| Formula | Symmetry | Case | Functional | Remark | Result |
|---|---|---|---|---|---|
| the reaction 3 Rh(C2H4)2Cp(g) + 4 SiH3CH3(g) → Rh3Si4(s) + 3 CpH(g) + 8 C2H4(g) + 13/2 H2(g) | - | - | CCSD(T) with measured sublimation enthalpies and rev-vdW-DF2's formation energy of the solid | - | enthalpy change of the reaction at 298 K -1.97 eV |
| gallium zinc oxide (amorphous, 1 Ga per 2 Zn) | - | O atom (neighbours Ga at 1.83 Å (which has 3 O), Ga at 1.85 Å (4 O), Zn at 1.92 Å (4 O); 2.79 Å from the defect) at an O vacancy (charge +1; the missing O was bonded to 1 Ga and 3 Zn; nearest metals Ga at 1.6 Å, Zn at 2.0 Å, Zn at 2.2 Å, Zn at 2.3 Å and Zn at 3.2 Å) | HSE06 on r2SCAN geometries | a learned potential made the glass; this form is never the stable one in HSE06 | Ns↑ − Ns↓ in the atom's PAW sphere 0.007 electrons; on-site p spin magnetisation within the PAW radius 0.037 electrons |
| flake-C10 adsorbed on Ir(211) | - | flake-C10: two fused rings of six bare carbon atoms | r2SCAN+rVV10//rev-vdW-DF2 | the same calculation in rev-vdW-DF2 missed its lab check | E_f (vs. CH4(g), H2(g)) 17.20 eV |
| bare Rh(111) slab | - | Cl atom (bonded to Hf) of intact adsorbed HfCl4, adsorbed at a surface density of 1.01 × 10¹⁴ per cm² | RPBE ΔSCF on r2SCAN+rVV10 geometries | its lab check passed, but had no case like this | Cl 2p3/2 XPS peak position on a Fermi-referenced binding-energy scale calibrated with one measured line 198.17 eV |
| a-WO3 with 4.1 OH/nm² (W native oxide model) | - | reaction Hf(NMe2)4 → HfC8H24N4(H2)* (in which the surface's O-H bond parts, with what it took from the surface in brackets; Hf(NMe2)4 = tetrakis(dimethylamido)hafnium), 1.46 nm² surface unit cell, gas-phase pressure of 10 Pa | transition-state theory on HSE06-D3(BJ)//r2SCAN+rVV10 | r2SCAN+rVV10 missed its lab check on sticking probabilities; no saddle was found; one patch of a glass that a learned potential made | base-10 logarithm of the per-site forward rate in s⁻¹ at 250 °C, assuming no reverse reaction 4.1 |
| gaseous BMe | - | name: methylboron | ωB97M-V//ωB97X-D3(BJ) | - | VIE 8.85 eV; ionization energy (adiabatic) 8.79 eV |
| Co(0001) (clean surface) | - | reaction Hf(NMe2)4 → C8H23HfN4* + H* (by C-H scission; Hf(NMe2)4 = tetrakis(dimethylamido)hafnium) at a full inhibitor layer of ethanol (bound by EtOH → C2H5O* + ½ H2; 5.4 per nm²), less one molecule per cell,, lateral cell area: 1.47 nm² | optB88-vdW//r2SCAN+rVV10 | not checked against measurements; the reference layer relaxed to a lower form | apparent activation energy relative to the separated reactants 0.50 eV; transition-state energy relative to the adsorbed state 1.34 eV; energy of the adsorbed products relative to the separated reactants 0.00 eV |
| a-SiO2 with a surface OH coverage of 4.1 per nm² | - | reaction O-H* + MoO2Cl2 → O-MoO2Cl* + HCl at a full inhibitor layer of acetic acid (bound by AcOH + OH* → C2H3O2* + H2O; 3.4 per nm²), less one molecule per cell,, 1.45 nm² surface unit cell, gas-phase pressure of 10 Pa | transition-state theory on rev-vdW-DF2//r2SCAN+rVV10 | not checked against measurements; an unconfirmed saddle; one patch of a glass that a learned potential made; the slab has a lower form; with estimated vibrations | Arrhenius parameter Ea for the rate constant from the adsorbed state at 400 °C 0.74 eV; base-10 logarithm of the unimolecular rate constant from the adsorbed state in s⁻¹ at 400 °C 7.7; base-10 logarithm of the reverse rate coefficient in s⁻¹ at 400 °C 10.7; decadic logarithm of the reaction probability per incident molecule at 400 °C -5.2 |
| OH-terminated amorphous HfO2 (6.7 OH/nm²) | - | reaction O-H* + Ta(NMe2)5 → O-Ta(NMe2)4* + HNMe2 (first ligand exchange), 1.19 nm² slab cell | RPBE//r2SCAN+rVV10 | r2SCAN+rVV10 missed its lab check on barriers; a barrierless path may exist; one patch of a glass that a learned potential made | TS energy vs. separated reactants 1.69 eV; backward barrier from the adsorbed products 0.43 eV; ΔE‡_overall, largest rise from any state to a subsequent one, desorption step included 1.69 eV |
| 4H-SiC | P63mc | Cl on C's site next to interstitial H, 4H polytype, charge -1, spin 1/2, on the hexagonal site of C, about C1 symmetry, nucleus: Si with 3 C at 1.83 to 1.84 Å, 1 Cl at 2.47 Å and 2 Si at 2.64 Å, with the most spin | DFT-HSE06 | the isotropic part lacks core polarization | isotropic hyperfine constant a(²⁹Si) -103 MHz; silicon-29 dipolar hyperfine coupling constant (A∥ − A_iso)/2 -43.6 MHz |
| hexagonal YHg3 | P63/mmc | structure optimized with r2SCAN | r2SCAN + Boltzmann transport with a constant mean free path | not checked against measurements | transverse orbital magnetoresistance Δρ/ρ at Bλ = 100 T nm (averaged over three axes) 2.3 %; transverse orbital magnetoresistance Δρ/ρ at Bλ = 1000 T nm (averaged over three axes) 62 %; longitudinal orbital MR ratio [ρ(B) − ρ(0)]/ρ(0) at Bℓ = 100 T nm, three-axis mean 1.0 %; longitudinal orbital MR ratio [ρ(B) − ρ(0)]/ρ(0) at Bℓ = 1000 T nm, three-axis mean 19 % |
| acid hydrolysis of the Si–Ge bond in the SiGe cluster model SiH2(GeH3)-GeH3 by aqueous H3O⁺ | - | microsolvated by 3 additional H2O, c(etchant) = 1 mol/L, direct path without an adduct | ωB97M-V/SMD//B3LYP-D4 | this method missed its lab check; probably too high, as the hydronium must stay beside the bond; ωB97M-V's barriers for Ge and SiGe are far above those from measured etch rates | overall free-energy barrier ΔG‡ (25 °C, largest climb from the reactants or any earlier minimum) 165.5 kJ/mol; log10 of the per-bond transition state theory rate in s⁻¹ at 25 °C in 1 M etchant -16.2; Eyring log(k2/M⁻¹ s⁻¹) per bond at 25 °C and infinite dilution -16.2 |
| LaPdCd2 | Cmcm | r2SCAN structure, axes a < c < b | DFT-HSE06 | - | ballistic-limit conductance per cross-sectional area, current crossing the (001) plane 0.307 ×10¹⁵ S/m²; ballistic-limit conductance per cross-sectional area, current crossing the (100) plane 0.445 ×10¹⁵ S/m²; ballistic-limit conductance per cross-sectional area, current crossing the (010) plane 0.209 ×10¹⁵ S/m²; ballistic-limit conductance per cross-sectional area, current crossing the (110) plane 0.423 ×10¹⁵ S/m²; ballistic-limit conductance per cross-sectional area, current crossing the (101) plane 0.424 ×10¹⁵ S/m²; ballistic-limit conductance per cross-sectional area, current crossing the (011) plane 0.282 ×10¹⁵ S/m² |
| indium zinc oxide (amorphous, 5 In per 1 Zn) | - | O atom (bonded to 3 In at 2.06 to 2.15 Å), quenched structure 1, no defects | DFT-r2SCAN | such values missed their lab check; a learned potential made the glass | ¹⁷O QCC (C_Q) 3.71 MHz; EFG asymmetry parameter η 0.46 |
| gas-phase dissociation ZnH(tBu) → Zn(tBu) + H | - | - | CCSD(T)//ωB97X-D3(BJ) | not checked against measurements | BDE(0 K) 3.21 eV |
| gaseous CuCp(SMe2) | - | name: (cyclopentadienyl)(dimethyl sulfide)copper | r2SCAN-D4//ωB97X-D3(BJ) | not checked against measurements; the double hybrid and the other functionals disagree | VIE 6.78 eV; anion VDE (anion is a weakly bound complex of fragments) 2.47 eV |